Computed values

rhombohedral Na3Ag3SbAs in R3m by PET-OMat-S+D3(BJ) (machine-learned potential) → E_form -0.23 eV atom⁻¹
monoclinic Gd2La2O3N in Pm by r2SCAN (remark: doubtful: the cell and its end members may not have kept one structure) → enthalpy of mixing ΔH_mix from the R-3m end members GdLaO2 and GdLaN2 -50.30 meV/atom